DFT results

Calculations on a neutral Y vacancy (site 3 of 3) in Y5HfN6 in C2/m (36-atom cell, from the pure elements) with DFT (PBEsol) yield a ΔE_f of 5.90 eV.
Calculations on a slab cut parallel to the (110) plane of TiMoGe₄ (film thickness ~8 Å, plane indexed on the ordered lattice, Si replacing the outermost Ge atoms) with vdW-DF3-opt1 yield an electron work function of 4.48 eV.